First-principles data

We ran r2SCAN meta-GGA on an O atom (bonded to 2 Ga and 1 Zn; 3.94 Å from the defect) at interstitial H (charge +1; as a hydroxyl; nearest metals Ga at 2.4 Å, Ga at 2.4 Å, Ga at 2.6 Å, Zn at 2.7 Å and Zn at 3.1 Å) in amorphous ternary oxide containing gallium and zinc in a mole ratio of 5 to 1 (remark: not checked against measurements; a learned potential made the glass; without the cell's charged background, about 0.2 eV higher per unit of positive charge; with the core hole its sign may differ) and found that its initial-state O 1s core-level binding energy shift relative to the O average in the defect-free film is -0.45 eV and its O 1s binding energy shift in the initial-state approximation, relative to the same atom without the defect is -0.08 eV.

When an O atom (neighbours Ga at 1.84 Å (which has 4 O), Ga at 1.89 Å (5 O), Ga at 2.13 Å (5 O); 2.47 Å from the defect) at an O vacancy with one H 2.9 Å away (charge -1; as H on metal; the missing O was bonded to 3 Ga; the metals nearest to the vacant site are Ga at 1.3 Å, Ga at 1.6 Å, Ga at 2.6 Å, Ga at 3.5 Å and Ga at 3.5 Å) in amorphous Ga2O3 is calculated with r2SCAN meta-GGA (remark: not checked against measurements; a learned potential made the glass; metals trap two of the electrons; without the cell's charged background, about 0.2 eV higher per unit of positive charge; with the core hole its sign may differ), the initial-state O 1s core-level binding energy shift relative to the O average in the defect-free film is -0.89 eV and the O 1s binding energy shift in the initial-state approximation, relative to the same atom without the defect is -1.01 eV.